Formula, Symmetry, System, Method, Remark, Result
MnLiTl2H6, "P-3m1, trigonal", -, PET-OMat-S (machine-learned potential), doubtful: it relaxed to a cell whose proportions differ from the given one's by over 8%, incompressibility 16 GPa
FeNaK2Br6, "Fm-3m, cubic", -, HSE, not the ground state, computed Eg 2.18 eV
InGa4AlP6, Pmm2, "+3% uniaxial strain along [001], other dimensions held", GGA-PBEsol, doubtful, average electron effective mass 0.11 m₀
AgMnSc2C, "P4/mmm, tetragonal", -, HSE, not the ground state; doubtful: it includes the strain energy of another functional's geometry, ΔEf -0.28 eV/atom